First-principles data

Sb2SeTe2, 2D form; HSE06@PBE; computed bandgap 1.21 eV